Computed values

We ran PBEsol on CHf2Ru (space group P6_3/mmc) and found that its lowest Γ-point phonon frequency excluding acoustic modes (imaginary reported as negative) is 42.54 cm^-1, its basal-plane resistivity due to electron-phonon scattering at 300 K is 44.45 μΩ cm, its c-axis electron-phonon resistivity at 300 K is 25.13 μΩ cm, its dimensionless electron–phonon coupling λ_el-ph is 0.768 and its electronic MFP λ_e (T = 300 K) is 3.454 nm.
We ran PBE on tetragonal titanium hydride (pressurized to 2.5 GPa) and found that its resistivity–mean free path product in the basal plane is 16.27 10⁻¹⁶ Ω m² and its out-of-plane (c-axis) ρλ product is 14.18 10⁻¹⁶ Ω m².
We ran r2SCAN on MoN2Ti (space group P-6m2) and found that its ΔH_f is -1.08 eV atom⁻¹.
We ran HSE06 on zincblende gallium phosphide (space group F-43m) ((111) biaxial strain, ε_∥ = -3%, ε_⊥ = 0) and found that its theoretical electronic band gap is 2.00 eV. In experiments on unstrained GaP (cubic, F-43m), the band gap is 2.26 eV (300 K).